Computed values

DFT (r2SCAN) run on ordered Sr0.5Ca0.5Ga2O4 [Imm2, #44] finished: first-neighbor distance r(Ga–O) = 1.82 Å, first-neighbor distance r(Ca–O) = 2.37 Å, first-neighbor distance r(Sr–O) = 2.49 Å
DFT (r2SCAN) run on Ba2Au3Al [Pmm2, #25] finished: first-neighbor distance r(Au–Al) = 2.57 Å, NN Au–Au separation = 2.87 Å, first-neighbor distance r(Ba–Au) = 3.38 Å
DFT (r2SCAN) run on ScZrAs2 [P4/mmm] finished: first-neighbor distance r(Sc–As) = 2.73 Å, first-neighbor distance r(Zr–As) = 2.73 Å
r2SCAN+U run on Cu4O(PO4)2 [Pnma, #62] finished: first-neighbor distance r(P–O) = 1.50 Å, first-neighbor distance r(Cu–O) = 1.85 Å
DFT (r2SCAN) run on BaPd3In5 [Cmcm, #63] finished: first-neighbor distance r(Pd–In) = 2.65 Å, first-neighbor distance r(Ba–Pd) = 3.64 Å
DFT (r2SCAN) run on Y6N3SeS2 [C2/m, #12] finished: first-neighbor distance r(Y–N) = 2.44 Å, first-neighbor distance r(Y–S) = 2.78 Å, first-neighbor distance r(Y–Se) = 2.83 Å
DFT (r2SCAN) run on Li4Tb3TmSe8 [R-3m, #166] finished: first-neighbor distance r(Li–Se) = 2.83 Å, first-neighbor distance r(Tm–Se) = 2.83 Å, first-neighbor distance r(Tb–Se) = 2.86 Å
DFT (r2SCAN) run on Ba5Zn [P4/mmm, #123] finished: first-neighbor distance r(Ba–Zn) = 3.55 Å, NN Ba–Ba separation = 3.79 Å
DFT (r2SCAN) run on Na2LaAtO6 [R-3, #148] finished: first-neighbor distance r(At–O) = 1.99 Å, first-neighbor distance r(Na–O) = 2.37 Å, first-neighbor distance r(La–O) = 2.39 Å
DFT (r2SCAN) run on VCrCoPt [Pmmm, #47] finished: first-neighbor distance r(Cr–Pt) = 2.64 Å, first-neighbor distance r(V–Co) = 2.64 Å
r2SCAN+rVV10 run on KNa2In3Cl6 [C2/m, #12] finished: first-neighbor distance r(Na–Cl) = 2.68 Å, first-neighbor distance r(In–Cl) = 2.83 Å, first-neighbor distance r(K–Cl) = 3.02 Å
DFT (r2SCAN) run on TlScSnF6 [P3, #143] finished: first-neighbor distance r(Sc–F) = 1.96 Å, first-neighbor distance r(Sn–F) = 2.17 Å, first-neighbor distance r(Tl–F) = 2.61 Å
r2SCAN+U+rVV10 run on Cs2MoCl6 [Fm-3m, #225] finished: first-neighbor distance r(Mo–Cl) = 2.40 Å, first-neighbor distance r(Cs–Cl) = 3.61 Å
DFT (r2SCAN) run on Sr2ZnGa4Ge3 [P-4m2, #115] finished: first-neighbor distance r(Ga–Ge) = 2.54 Å, first-neighbor distance r(Zn–Ga) = 2.62 Å, first-neighbor distance r(Sr–Zn) = 3.36 Å
r2SCAN+U run on CrSnF4 [I41md] finished: first-neighbor distance r(Cr–F) = 2.00 Å, first-neighbor distance r(Sn–F) = 2.24 Å
DFT (r2SCAN) run on ThRe4Si2 [Pnnm] finished: first-neighbor distance r(Re–Si) = 2.45 Å, first-neighbor distance r(Th–Si) = 3.12 Å